Calculated properties

Calculations on ordered In₀.₅Al₀.₅N in P3m1 (under biaxial strain of +0.8% in the (0001) plane) with CHGNet 0.3.0+D3(BJ) (machine-learned potential) yield a lowest Γ-point phonon frequency excluding acoustic modes (imaginary reported as negative) of 126.5 cm⁻¹.
Calculations on ordered PbSe₀.₅Te₀.₅ in P3m1 with PBEsol yield a lowest Γ-point phonon frequency excluding acoustic modes (imaginary reported as negative) of 28.57 cm⁻¹.
Calculations on WMo2GeSi5 in Cm with MACE-MPA-0 (machine-learned potential) yield a lowest Γ-point phonon frequency excluding acoustic modes (imaginary reported as negative) of 143.8 cm⁻¹.
With CHGNet 0.3.0 (machine-learned potential), we obtain for silicon(IV) oxide in Imma ((100) in-plane biaxial strain of +1.6%, no out-of-plane cell relaxation) a lowest Γ-point phonon frequency excluding acoustic modes (imaginary reported as negative) of 73.52 cm⁻¹.